Computed values

[MACE-MPA-0 (machine-learned potential)] Ba3MgTa2Se9 (P-3m1, trigonal): formation energy = -1.2 eV per atom
[r2SCAN] La3Cu2Cd4 (C2/m, monoclinic): formation energy = -0.3 eV per atom